According to rigid-ion Morse (force field), Ba2TiSnO6 (space group Pmm2) (at 3 GPa) (remark: doubtful) has a volume of 13.2 Å³ per atom.
According to MACE-MPA-0 (machine-learned potential), HfRu2N3 (space group P-3m1) (remark: doubtful: it relaxed to a cell whose proportions differ from the given one's by over 8%) has a volume of 10.6 Å³ per atom.
At the PET-OMAD-S (machine-learned potential) level, Mg2Cd4ZnSe7 (space group R3m) shows a volume of 26.7 Å³ per atom.
According to MACE-MPA-0 (machine-learned potential), GaAlO3 (space group R32) ((10-10) plane strained biaxially by -2.4%) has a volume of 9.1 Å³ per atom.